| compound | space group | system | method | remark | result |
|---|---|---|---|---|---|
| Ti3AlN | Pm-3m | +3% uniaxial strain along [110] | r2SCAN | doubtful | energy relative to the unstrained cell 1.949 meV/atom |
| Hg₇S₅Se₂ | #160 | - | PET-OMat-S+D3(BJ) (machine-learned potential) | - | volume 26.9 Å³ per atom |
| RuCoPd2Si8 | P2/m | at 2.5 GPa | PET-OMat-S (machine-learned potential) | doubtful: it relaxed to a cell whose proportions differ from the given one's by over 8% | volume 14.8 Å³ per atom |
| IrCo3 | Pm-3m | on the lattice of TaCo3 | r2SCAN | - | density of states within about 0.2 eV of the Fermi level 0.895 states/eV per atom; spin polarisation near the Fermi level -45.40 %; largest spin moment on one atom 2.046 μB |
| C₆Co₉Ni₁₂V₂ | #225 | - | PBE | - | energy of formation 0.03 eV per atom |
| Al₃As₂GaP₂ | #6 | - | HSE06 | - | computed smallest direct gap 2.180 eV |
| Hf₃O₈Sn | #115 | - | PBE | - | density 9.417 g/cm³; mean distance to the nearest neighbour 2.066 Å; lattice constant a 3.603 Å; lattice constant c 10.62 Å; mean distance from the Sn site to its 4 nearest neighbours 2.071 Å |
| AgAl | #166 | initialized in the R-3m phase | PBE | - | energy of formation -0.05 eV per atom |